Simulation summary

gas-phase ligand exchange Cu(P(CH3)3)Cp + AlCl3 → Cu(P(CH3)3)Cl + AlCpCl2 by ωB97X-D3(BJ) → d(Cu-C) for the reacting bond of reactant 1 2.22 Å, Mayer bond order of the first reactant's reacting copper–carbon bond 1.34, first reactant's Hirshfeld charge on copper 0.28 e, length of the aluminum–chlorine bond that reacts in the second reactant 2.07 Å, MBO of the reacting Al–Cl bond in reactant 2 1.27, Hirshfeld charge on Al in the second reactant 0.54 e